formula; system; theory; remark; optical dielectric constant normal to the c-axis; ε_∞ parallel to c
scandium-doped wurtzite GaN (25% of cation sites); (0001) film, 0% biaxial strain, one Ga36Sc12N48 SQS; r2SCAN+rVV10; this method missed its lab check; 5.67; 5.83
indium-doped wurtzite AlN (4.17% of cation sites); unstressed, disorder represented by a single Al46In2N48 quasirandom cell; r2SCAN+rVV10; this method missed its lab check; 4.29; 4.48
calcium- and zirconium-codoped wurtzite AlN, with 16.7% and 16.7% of cation sites occupied, respectively; (0001) film, +3% biaxial strain, one Al32Ca8Zr8N48 SQS; DFT (LDA); the same calculation in r2SCAN+rVV10 missed its lab check; 5.62; 5.88
wurtzite-phase GaN; film orientation (0001), biaxial strain ε = -3%; DFT (r2SCAN); the same calculation in r2SCAN+rVV10 missed its lab check; 5.16; 5.58
wurtzite AlN with Mg on 16.7% of the cation sites and Si on 16.7% of the cation sites; (0001) film at +3% biaxial strain, one quasi-random Al32Mg8Si8N48 cell; r2SCAN+rVV10; this method missed its lab check; 4.33; 4.45
w-GaN with Be at 6.25% of the metal sites and charge-balancing vacancies at 2.08% of the N sites; unstressed, disorder represented by a single Ga45Be3N47 quasirandom cell; DFT-PBEsol; the same calculation in r2SCAN+rVV10 missed its lab check; 5.92; 6.18
wurtzite AlN with Be on 18.8% of the cation sites and compensating vacancies on 6.25% of the N sites; stress-free, one quasi-random Al39Be9N45 cell; DFT (r2SCAN); the same calculation in r2SCAN+rVV10 missed its lab check; 4.15; 4.34
lithium- and aluminum-codoped wurtzite ZnO, with 4.17% and 4.17% of cation sites occupied, respectively; unstressed, disorder represented by a single Zn44Li2Al2O48 quasirandom cell; r2SCAN+rVV10; this method missed its lab check; 4.17; 4.23
wurtzite ZnO; (0001) film at 0% biaxial strain; DFT-PBEsol; the same calculation in r2SCAN+rVV10 missed its lab check; 5.27; 5.32
magnesium-doped wurtzite ZnO (66.7% of cation sites); (0001) film, -1% biaxial strain, one Mg32Zn16O48 SQS; DFT (r2SCAN); the same calculation in r2SCAN+rVV10 missed its lab check; 3.15; 3.23
indium-doped wurtzite AlN (33.3% of cation sites); (0001) film, 0% biaxial strain, one Al32In16N48 SQS; DFT (LDA); the same calculation in r2SCAN+rVV10 missed its lab check; 5.33; 5.58
AlN (wurtzite, compensated vacancies, cation sites 2.08% vacant, N sites 2.08% vacant); Al47N47 cell at its equilibrium lattice parameters; DFT-PBEsol; the same calculation in r2SCAN+rVV10 missed its lab check; 4.67; 4.81
wurtzite Al0.67Sc0.33N doped with Ge (6.25% of cation sites), charge-compensated by cation vacancies (2.08% of cation sites); unstressed, disorder represented by a single Al28Sc16Ge3N48 quasirandom cell; DFT (r2SCAN); the same calculation in r2SCAN+rVV10 missed its lab check; 5.04; 5.25
strontium- and zirconium-codoped wurtzite GaN, with 4.17% and 4.17% of cation sites occupied, respectively; unstressed, disorder represented by a single Ga44Sr2Zr2N48 quasirandom cell; DFT-PBEsol; the same calculation in r2SCAN+rVV10 missed its lab check; 6.12; 6.33
wurtzite ZnO doped with Al (12.5% of cation sites), charge-compensated by cation vacancies (6.25% of cation sites); unstressed, disorder represented by a single Zn39Al6O48 quasirandom cell; DFT-PBEsol; the same calculation in r2SCAN+rVV10 missed its lab check; 4.46; 4.54
zinc- and zirconium-codoped wurtzite AlN, with 8.33% and 8.33% of cation sites occupied, respectively; (0001) film, +1% biaxial strain, one Al40Zn4Zr4N48 SQS; r2SCAN+rVV10; this method missed its lab check; 4.72; 4.98
erbium-doped wurtzite GaN (16.7% of cation sites); unstressed, disorder represented by a single Ga40Er8N48 quasirandom cell; hybrid DFT (HSE06); the same calculation in r2SCAN+rVV10 missed its lab check; 5.36; 5.47
boron-doped wurtzite GaN (4.17% of cation sites); unstressed, disorder represented by a single Ga46B2N48 quasirandom cell; hybrid DFT (HSE06); the same calculation in r2SCAN+rVV10 missed its lab check; 5.09; 5.23
zinc- and vanadium-codoped wurtzite AlN, with 8.33% and 4.17% of cation sites occupied, respectively; unstressed, disorder represented by a single Al42Zn4V2N48 quasirandom cell; r2SCAN+rVV10; this method missed its lab check; 4.67; 4.88
Sc-substituted wurtzite GaN (16.7% of all cation sites) with neighboring c-plane cation layers filled one by one; Ga40Sc8N48 cell at its equilibrium lattice parameters; DFT (LDA); the same calculation in r2SCAN+rVV10 missed its lab check; 5.99; 6.05
wurtzite GaN with La on 8.33% of the cation sites; (0001) film at +2% biaxial strain, one quasi-random Ga44La4N48 cell; DFT-PBEsol; the same calculation in r2SCAN+rVV10 missed its lab check; 6.55; 6.56
wurtzite AlN doped with 50% Sc on the cation sites, with the dopants aligned in continuous columns along the c axis; Al24Sc24N48 cell at its equilibrium lattice parameters; DFT-PBEsol; the same calculation in r2SCAN+rVV10 missed its lab check; 5.93; 6.43
zinc- and zirconium-codoped wurtzite AlN, with 16.7% and 16.7% of cation sites occupied, respectively; (0001) film, +2% biaxial strain, one Al32Zn8Zr8N48 SQS; DFT (LDA); the same calculation in r2SCAN+rVV10 missed its lab check; 5.71; 5.94
wurtzite Al0.67Sc0.33N with Y on 16.7% of the cation sites; (0001) film at -3% biaxial strain, one quasi-random Al24Sc16Y8N48 cell; DFT (r2SCAN); the same calculation in r2SCAN+rVV10 missed its lab check; 5.37; 5.50
lutetium-doped wurtzite AlN (16.7% of cation sites); unstressed, disorder represented by a single Al40Lu8N48 quasirandom cell; DFT (LDA); the same calculation in r2SCAN+rVV10 missed its lab check; 4.97; 5.18
calcium-doped wurtzite ZnO (33.3% of cation sites); unstressed, disorder represented by a single Zn32Ca16O48 quasirandom cell; DFT (r2SCAN); the same calculation in r2SCAN+rVV10 missed its lab check; 3.80; 3.79
wurtzite AlN with 16.7% B on the cation sublattice, the B atoms occupying only every other basal plane; Al40B8N48 cell at its equilibrium lattice parameters; DFT-PBEsol; the same calculation in r2SCAN+rVV10 missed its lab check; 4.73; 4.88
wurtzite ZnO with Li on 4.17% of the cation sites and Sc on 4.17% of the cation sites; stress-free, one quasi-random Zn44Li2Sc2O48 cell; r2SCAN+rVV10; this method missed its lab check; 4.20; 4.27
magnesium-doped wurtzite ZnO (50% of cation sites); (0001) film, -1% biaxial strain, one Zn24Mg24O48 SQS; r2SCAN+rVV10; this method missed its lab check; 3.39; 3.48
wurtzite ZnO with Mg on 25% of the cation sites, with the dopants filling whole columns along c; stress-free, Zn36Mg12O48 cell; DFT (r2SCAN); the same calculation in r2SCAN+rVV10 missed its lab check; 3.77; 3.85
beryllium- and germanium-codoped wurtzite AlN, with 16.7% and 16.7% of cation sites occupied, respectively; unstressed, disorder represented by a single Al32Be8Ge8N48 quasirandom cell; DFT (r2SCAN); the same calculation in r2SCAN+rVV10 missed its lab check; 4.47; 4.66
zinc- and titanium-codoped wurtzite GaN, with 8.33% and 8.33% of cation sites occupied, respectively; unstressed, disorder represented by a single Ga40Zn4Ti4N48 quasirandom cell; DFT (LDA); the same calculation in r2SCAN+rVV10 missed its lab check; 6.13; 6.51